1. Ca6Sn2O in Fm-3m: SevenNet-l3i5 (machine-learned potential) G_VRH 21.09 GPa, VRH Young's modulus 52.68 GPa, elastic modulus C11 56.72 GPa, elastic modulus C12 24.11 GPa, elastic modulus C44 25.05 GPa, isotropic Poisson ratio (VRH) 0.249
2. In5AlAs2Sb4 in P3m1: MACE-MPA-0 (machine-learned potential) lowest Γ-point phonon frequency excluding acoustic modes (imaginary reported as negative) 23.30 cm^-1
3. VCo in Pm-3m: LDA electronic density of states near the Fermi level (within about 0.2 eV) 1.544 states/eV per atom, mean Fermi velocity ⟨v_F⟩ 2.409 10⁵ m/s, spin polarisation in the vicinity of the Fermi level 25.46 %, largest local magnetic moment (spin contribution) 1.021 μ_B
4. BeZnS2 in R3m, under biaxial strain of +0.8% in the (0001) plane: MACE-MPA-0 (machine-learned potential) cell volume per atom 17.5 Å³ per atom